DFT results

Cl substituting for Co at the Σ5 (310)[001] symmetric tilt grain boundary in fluorite CoSi2, GB solute coverage = 1.12 atoms nm⁻² by PBEsol (remark: not checked against measurements; a lower structure may exist) -> segregation energy from the same sort of site in bulk CoSi2 (negative if bound) at the most stable site -0.60 eV